formula; space group; case; theory; remark; result
Ge₃Sn₅; Fmm2; -; PET-MAD-S 1.6 (machine-learned potential); -; formation energy per atom 0.0 eV per atom
Ca₂O₆TiZr; P4/mmm; -; DFT-LDA; -; formation energy per atom -3.5 eV per atom
Ca₂GaPd₆; C2/m; [100] axis strained uniaxially by +2%; HISS; -; mean atomic volume 18 A^3/atom
GaHf₄Mn; P4/mcc; -; r²SCAN; -; mean atomic volume 19 A^3/atom
As₂O₂S; P1; P1 ordering, 56% unlike pairs; HSE06+D3; -; "D_calc 3.335 g/cc; average nearest-neighbor distance ⟨dNN⟩ 1.878 Å; length of lattice vector a 5.088 Å; unit-cell edge length b 6.423 Å; lattice constant c 6.648 Å"
KPrS₂; R3̄m; under biaxial strain of -1.6% in the (0001) plane; r²SCAN; -; "spin polarization near the Fermi level 100 %; maximum site-projected spin moment 1.881 μ_B"
MgHg2S3; Cc; -; GGA-PBEsol; doubtful: it relaxed to a cell whose proportions differ from the given one's by over 8%; "average electronic part of the relative permittivity 7.719; long-wavelength refractive index n∞ averaged over polarisation directions 2.778"
As₂CrSe₆; R3; under biaxial strain of +2.4% in the (0001) plane, other dimensions fixed; r²SCAN+rVV10; -; calculated electronic band gap 0.0 eV